DFT results

Calculations on Cr on Pb's site in PbZrO3 (Pbam) (on the 4g site with 4 O neighbours at a mean 2.50 Å) with r²SCAN with HSE06 band edges (remark: this method missed its lab check on levels) yield a zero-phonon line (ZPL) for hole capture at q = 0 of 2.45 eV and a relaxation energy E_rel (hole capture, initial charge 0) of 1.73 eV.